| Compound | Symmetry | Case | Theory | Cell parameter a [angstrom] | Length of lattice vector c [angstrom] | Average distance from the dopant site to its 2 nearest neighbors [angstrom] | ΔV_atom/V_atom [%] |
|---|---|---|---|---|---|---|---|
| CaIrO3 | P6322 | N substituting for O, 1 in 18 | r²SCAN | 5.511 | 5.165 | 1.904 | 0.409 |